Computed values

| Crystal | Space group | experiment | Method | Remark | ΔHf [eV/atom] |
|---|---|---|---|---|---|
| BaLa2O4 | Cmcm | - | DFT (r2SCAN) | - | -3.5 |
| Ga7P2As2Sb3 | R3m | - | DFT (PBEsol) | - | -0.2 |
| Ga4Sb3PS4 | Cm | - | PET-OMat-S (machine-learned potential) | doubtful: it relaxed to a cell whose proportions differ from the given one's by over 8% | -0.3 |
| Al4SnSe8 | R3m | - | PET-MAD-S 1.6 (machine-learned potential) | - | -0.8 |
| Ti2SiC MAX phase | - | - | DFT (PBEsol) | - | -0.9 |
| MnCo2In3 | P4/mmm | - | DFT (PBEsol) | - | 0.1 |
| Mn8O | Fm-3m | - | DFT (PBEsol) | doubtful | -0.3 |
| Sb2O5 | Pbam | Sb2O5 (C2/c): formation enthalpy -1.44 eV/atom (298 K) | WC | doubtful: it includes the strain energy of another functional's geometry | -1.3 |
| Mo2As2P | Cm | - | DFT (PBEsol) | - | -0.4 |
| Nb5Pb | Cmmm | - | PET-MAD-S 1.6 (machine-learned potential) | - | 0.1 |
| Hf3In | P63/mmc | - | BLYP | doubtful: it includes the strain energy of another functional's geometry | 0.0 |
| Cu7Ag | Fm-3m | - | RPA@PBEsol | doubtful: it includes the strain energy of another functional's geometry | 0.1 |
| Al3N2Sb | Immm | - | DFT-LDA | doubtful: it relaxed to a cell whose proportions differ from the given one's by over 8% | -0.6 |
| CrAg3Se4 | P-43m | - | DFT (r2SCAN) | doubtful: it includes the strain energy of another functional's geometry | -0.2 |
| CaV2O4 | Cmcm | - | DFT-LDA | not the ground state; doubtful: it includes the strain energy of another functional's geometry | -2.9 |
| YPd5Se | P4/mmm | - | BEEF-vdW | - | -0.6 |